GaN: the GaN(10−10) surface with 4 Mg added and 3 Ga removed, structure 040ab9
functional: r2SCAN meta-GGA
relative energy (starting structure = 0): -1.41 eV

4H-SiC, doped with 10^19.5 cm⁻³ Al, grown at 1850 °C with anion share 1
functional: VASP (PBEsol)
remark: in holes, at the solubility limit
log10 of the doping limit in cm⁻³: 20.38

ZrWRu2P2 (space group P21/m)
functional: DFT (PBEsol)
formation energy from the elements: -0.83 eV/atom

Ir2P (space group Fm-3m), (111) surface
functional: PET-MAD, on a structure that it relaxed and DFT didn't
MLIP adsorption energy E_ads of N at the MLIP-relaxed geometry: 0.87 eV
MLIP adsorption energy E_ads of O at the MLIP-relaxed geometry: 0.92 eV
nitrogen adsorption energy minus oxygen adsorption energy with structures relaxed and evaluated by a machine-learning potential: -0.05 eV

Nb3SCl7 (space group #156)
functional: r²SCAN+rVV10
formation energy from the elements: -1.66 eV/atom

PrCuGa3 (space group I4mm), interstitial H
functional: r2SCAN meta-GGA
remark: 4f moments left out
E_bind (single H interstitial): -0.44 eV
lattice volume expansion due to a single hydrogen interstitial: 3.5 Å^3
total magnetic moment of the cell with one extra H atom relative to the pristine cell: 0.00 Bohr magnetons

Rh2Sb (space group #62), (100) surface plane
functional: PET-MAD, on structures that it relaxed and DFT didn't
remark: on (100), nearest to Rh
ΔE‡(H2* dissociation, MLIP//MLIP): 0.10 eV
transition-state energy for H2 dissociation (MLIP energies and geometries): -0.67 eV
MLIP energy of adjacent coadsorbed H2 fragments (MLIP-relaxed structures): -0.67 eV

WS2: monolayer WS2 with 4 O added and 1 S removed, structure 516f86
functional: our DFT code (PBEsol)
relative energy (starting structure = 0): -4.90 eV

LaNiSi (space group I41md), (103) surface, no spin
functional: r²SCAN+rVV10
surface energy per unit area: 1.49 J/m^2

RbSiF5 (space group #62)
functional: r2SCAN meta-GGA
calculated bandgap energy: 8.32 eV

CaSc3Ge4 (space group Pmm2)
functional: r2SCAN meta-GGA
magnetic moment: 0.00 Bohr magnetons per atom

NpAg2Au2 (space group #12)
functional: r2SCAN meta-GGA
ρ: 13.73 g/cm³
cohesive energy per atom: 3.69 eV/atom
total density of states (TDOS) at EF: 0.354 per eV per atom

GaP, doped with 10^15.15 cm⁻³ Zn, grown at 475 °C with anion share 0.55 and 10^−1 bar of hydrogen, annealed at 475 °C
functional: VASP (PBEsol with hybrid band edges)
log₁₀ of the free-hole density nh in cm⁻³: 15.15
supersaturation in energy terms: -0.830 eV

β-tungsten monoboride, (130) surface plane
functional: r2SCAN meta-GGA
work function φ: 4.81 eV

KCuSe (space group #194)
functional: HSE06 hybrid DFT
calculated Eg^dir: 1.35 eV

S impurity in Al39Ga4In5N48
functional: HSE (32% exact exchange) with Kumagai-Oba charge correction
depth of the (+/−) level: 0.227 eV
vertical ionization energy of the defect: 1.29 eV